DFT results

crystal & symmetry & method & result \\
\hline
AcIr3Ge2 & P6/mmm & r²SCAN & mean atoms-in-molecules (AIM) basin volume for Ac 22.3 Å3; mean atoms-in-molecules (AIM) basin volume for Ir 20.2 Å3; mean atoms-in-molecules (AIM) basin volume for Ge 13.1 Å3 \\
triclinic CdCuAg$_{2}$Br$_{6}$ & P1 & r2SCAN+rVV10 & computed E$_{gap}$ 0.29 eV \\
orthorhombic W$_{14}$NbZr & Cmmm & r²SCAN & heat of formation 0.01 eV per atom \\
Ba3Mg4Ag2 & C2/m & r²SCAN & color coordinate L* 84; color coordinate a* 0.00; CIELAB yellow-blue coordinate b* 8; metric chroma C*$_{ab}$ 8 \\
monoclinic Ni$_{2}$La$_{3}$Ge$_{4}$ & C2/m & r²SCAN & K$_{0}$ 86 GPa \\
HfFeCo2B & P4/mmm & r²SCAN & plasma energy 2.43 eV; root mean square (RMS) electron velocity on the Fermi surface 2.26 ×10⁵ m/s; resistivity–mean free path product (ρλ) 22.6 ×10⁻¹⁶ Ω m²; lowest Drude plasma frequency 2.15 eV; ħω_p (max) 2.91 eV; best-axis ρλ 17.2 ×10⁻¹⁶ Ω m² \\
monoclinic C$_{12}$H$_{10}$Br$_{2}$N$_{2}$ & P2$_{1}$/c & r2SCAN+rVV10 & G 5.1 GPa; Young's modulus of elasticity 13.6 GPa; negative ratio of transverse to axial strain 0.33; theoretical density 2.03 g/cm³; bulk modulus B 12.4 GPa; universal anisotropy 8.9 \\
MgGe(PO4)2 & C2/m & r²SCAN & Bader partial charge averaged over Mg sites 1.79 e; Bader partial charge averaged over Ge sites 2.66 e; Bader partial charge averaged over P sites 3.89 e; Bader partial charge averaged over O sites -1.53 e \\